Calculated properties

amorphous Ga2O3, Ga atom (bonded to 5 O at 1.89 to 2.16 Å) (the higher in coupling of 2 such), defect-free, quenched sample 6
functional: HSE06 on r2SCAN geometries
remark: such values missed their lab check; a learned potential made the glass
quadrupole coupling C_Q of ⁷¹Ga: 20.4 MHz

amorphous indium gallium oxide with an atomic In:Ga ratio of 1:5, Ga atom (with a share of the trapped electrons; neighbours O at 1.89, 2.00 and 2.04 Å; nearest metal Ga at 2.83 Å; 1.51 Å from the defect) at an O vacancy (charge 0; the missing O was bonded to 4 Ga; nearest metals Ga at 1.5 Å, Ga at 2.0 Å, Ga at 2.3 Å, Ga at 2.4 Å and Ga at 3.3 Å)
functional: HSE06 on r2SCAN geometries
remark: such values missed their lab check; a learned potential made the glass
quadrupole coupling C_Q of ⁷¹Ga: 27.4 MHz
field-gradient asymmetry η: 0.78

a-InGaZnO (In:Ga:Zn = 1:4:1), Ga atom (bonded to 5 O; 3.25 Å from the defect) at interstitial H (charge +1; as a hydroxyl; nearest metals Zn at 2.5 Å, Ga at 2.6 Å, In at 2.6 Å, Ga at 2.8 Å and Ga at 2.8 Å)
functional: r²SCAN
remark: such values missed their lab check; a learned potential made the glass; includes a lasting rearrangement of the glass
quadrupole coupling C_Q of ⁷¹Ga: -37.0 MHz
field-gradient asymmetry η: 0.26

amorphous Ga-Zn oxide (Ga:Zn = 2:1), Ga atom (bonded to 4 O; 3.94 Å from the defect) at interstitial H (charge +1; as a hydroxyl; nearest metals Ga at 2.3 Å, Zn at 2.4 Å, Ga at 2.5 Å, Ga at 2.5 Å and Zn at 2.6 Å)
functional: LAK on r2SCAN geometries
remark: such values missed their lab check; a learned potential made the glass
quadrupole coupling C_Q of ⁷¹Ga: -21.9 MHz

amorphous gallium zinc oxide with an atomic Ga:Zn ratio of 5:1, Ga atom (with a share of the trapped electrons; neighbours O at 1.78, 1.96 and 2.01 Å; nearest metal Ga at 2.38 Å; 3.2 Å from the defect) at interstitial H (charge -1; as a hydroxyl; nearest metals Ga at 2.4 Å, Ga at 2.5 Å, Ga at 2.9 Å, Ga at 3.0 Å and Ga at 3.2 Å)
functional: HSE06 on r2SCAN geometries
remark: such values missed their lab check; a learned potential made the glass; metals trap two of the electrons; includes a lasting rearrangement of the glass
quadrupole coupling C_Q of ⁷¹Ga: -42.9 MHz
field-gradient asymmetry η: 0.30

a-InGaZnO (In:Ga:Zn = 2:3:1), Ga atom (bonded to 4 O; 2.42 Å from the defect) at an O vacancy holding two H (charge 0; as two H on metals; the missing O was bonded to 1 In and 2 Ga; nearest metals Ga at 1.8 Å, In at 2.2 Å, Ga at 2.4 Å, Ga at 3.4 Å and Ga at 3.8 Å)
functional: r²SCAN
remark: such values missed their lab check; a learned potential made the glass
quadrupole coupling C_Q of ⁷¹Ga: 27.7 MHz
field-gradient asymmetry η: 0.45

amorphous indium gallium oxide with an atomic In:Ga ratio of 1:2, Ga atom (bonded to 4 O at 1.81 to 1.86 Å), defect-free, melt-quenched sample 7
functional: HSE06 on r2SCAN geometries
remark: such values missed their lab check; a learned potential made the glass; the sign means little, as η is near 1
quadrupole coupling C_Q of ⁷¹Ga: 11.9 MHz

amorphous indium gallium oxide with an atomic In:Ga ratio of 2:1, Ga atom (bonded to 4 O; to 5 O without the defect; 2.71 Å from the defect) at an O vacancy (charge 0; the missing O was bonded to 1 In and 2 Ga; nearest metals In at 1.8 Å, Ga at 1.8 Å, Ga at 2.7 Å, Ga at 3.0 Å and In at 3.6 Å)
functional: LAK on r2SCAN geometries
remark: such values missed their lab check; a learned potential made the glass; the structure isn't a minimum in HSE06; it may ionize in a larger cell
quadrupole coupling C_Q of ⁷¹Ga: -31.1 MHz

amorphous Ga-Zn oxide (Ga:Zn = 1:2), Ga atom (bonded to 4 O; 3.98 Å from the defect) at interstitial H (charge -1; as H on metal; nearest metals Zn at 1.6 Å, Zn at 1.7 Å, Zn at 2.9 Å, Zn at 3.1 Å and Ga at 3.2 Å)
functional: LAK on r2SCAN geometries
remark: such values missed their lab check; a learned potential made the glass; usually not the lowest form at this charge
quadrupole coupling C_Q of ⁷¹Ga: 26.2 MHz

amorphous Ga-Zn oxide (Ga:Zn = 1:1), Ga atom (bonded to 4 O at 1.82 to 1.89 Å) (the lower in coupling of 2 such), defect-free, quenched sample 6
functional: r²SCAN
remark: such values missed their lab check; a learned potential made the glass
quadrupole coupling C_Q of ⁷¹Ga: 14.8 MHz
field-gradient asymmetry η: 0.41